Computed values

tetragonal germanium(IV) sulfide (I-42d, no. 122), ε_biax = -0.5% in the (110) plane by PBEsol → strain perpendicular to the (110) plane 0.539 %
Sc3InAlN5 (I4mm, no. 107), ε_biax = +1% in the (110) plane by PBEsol → strain perpendicular to the (110) plane -0.633 %
RuNiSi4 (P4/mmm, no. 123), ε_biax = +3% in the (110) plane by PBE → strain perpendicular to the (110) plane -3.761 %
HfZrNbN3 (I4mm, no. 107), ε_biax = -1% in the (110) plane by r²SCAN → strain perpendicular to the (110) plane 0.418 %